Calculated properties

Li6CoPb2 [P-62m]
functional: PET-OMat-S (machine-learned potential)
lowest zone-center optical phonon frequency (negative if imaginary): -53.99 cm⁻¹

Sc5In3N8 [Pmm2]
functional: GGA-PBE
lowest zone-center optical phonon frequency (negative if imaginary): 100.1 cm⁻¹

CuAl$_2$ [I4/mmm], pressurized to 6 GPa
functional: EAM (force field)
lowest zone-center optical phonon frequency (negative if imaginary): 220.3 cm⁻¹

In2AlAs2Sb [P3m1], at 6 GPa
functional: SevenNet-0 (machine-learned potential)
lowest zone-center optical phonon frequency (negative if imaginary): 26.79 cm⁻¹

ZnHgTe2 [R3m], +2% biaxial strain in the (0001) plane, other dimensions held
functional: GGA-PBE
lowest zone-center optical phonon frequency (negative if imaginary): 29.73 cm⁻¹

Al$_6$WTi [P4/mmm]
functional: GGA-PBE
lowest zone-center optical phonon frequency (negative if imaginary): 127.6 cm⁻¹

gallium antimonide (GaSb), uniaxial [001] strain of +1.6%, laterally clamped
functional: PBE+D3
lowest zone-center optical phonon frequency (negative if imaginary): 209.0 cm⁻¹

La3Sc3In2C2 [P-4m2]
functional: PET-MAD-S 1.6 (machine-learned potential)
lowest zone-center optical phonon frequency (negative if imaginary): -145.2 cm⁻¹

PtMoS$_4$ [P2/m]
functional: PBE+D3(BJ)
lowest zone-center optical phonon frequency (negative if imaginary): -71.90 cm⁻¹

Zn$_3$Pb$_3$TeS$_2$Se$_3$ [P31m]
functional: GGA-PBE
lowest zone-center optical phonon frequency (negative if imaginary): 27.08 cm⁻¹

cubic strontium hafnate
functional: GGA-PBEsol
remark: doubtful
lowest zone-center optical phonon frequency (negative if imaginary): -33.14 cm⁻¹

InSc$_2$YN$_4$ [I$\bar{4}$m2]
functional: DFT-LDA
lowest zone-center optical phonon frequency (negative if imaginary): 138.0 cm⁻¹

MoVGeSi$_3$ [Amm2]
functional: PET-MAD-S 1.6 (machine-learned potential)
lowest zone-center optical phonon frequency (negative if imaginary): 180.0 cm⁻¹

Hg2SeTe [R3m]
functional: MACE-MPA-0 (machine-learned potential)
lowest zone-center optical phonon frequency (negative if imaginary): 24.03 cm⁻¹

SnIn$_2$Cd$_3$O$_8$ [Cm]
functional: MACE-MPA-0 (machine-learned potential)
lowest zone-center optical phonon frequency (negative if imaginary): 48.27 cm⁻¹

W$_2$HfS$_3$Se$_3$, atomically thin sheet
functional: GGA-PBEsol
lowest zone-center optical phonon frequency (negative if imaginary): 62.14 cm⁻¹